crystal  space group  system  functional  remark  result
Ba5ZnIn2  -  (010) thin film, about 7 Å thick (on the ordered crystal's own axes), with Ca for the outermost Ba  r2SCAN  -  density of states within about 0.2 eV of the Fermi level 0.730 states/eV per atom
SrCu2As2  -  (100) thin film, about 11 Å thick (on the ordered crystal's own axes), with Ag for the outermost Cu  HISS  -  density of states within about 0.2 eV of the Fermi level 0.247 states/eV per atom
Mg2NiGa3  -  (010) thin film, about 8 Å thick (on the ordered crystal's own axes), with Cd for the outermost Mg  r2SCAN  doubtful  density of states within about 0.2 eV of the Fermi level 0.376 states/eV per atom
Sc4TiIr5  P4/mmm  -  LDA  doubtful  density of states within about 0.2 eV of the Fermi level 0.444 states/eV per atom
W3Al8  C2/m  (100)-oriented surface, 4.5 Å film  r2SCAN  -  density of states within about 0.2 eV of the Fermi level 0.523 states/eV per atom
Mg3Hf2  R-3m  -  r²SCAN+SOC  -  density of states within about 0.2 eV of the Fermi level 0.472 states/eV per atom
BaAu2VSe4  I222  (001)-oriented surface, 8.3 Å film  PBEsol  -  density of states within about 0.2 eV of the Fermi level 0.430 states/eV per atom; spin polarisation near the Fermi level 99.99 %; largest spin moment on one atom 1.078 μB
MnNi5  -  (10-10) thin film, about 7 Å thick ({11-20} on the underlying hexagonal axes), with Pt for the outermost Ni  r2SCAN  -  density of states within about 0.2 eV of the Fermi level 1.030 states/eV per atom; spin polarisation near the Fermi level -55.94 %; largest spin moment on one atom 3.703 μB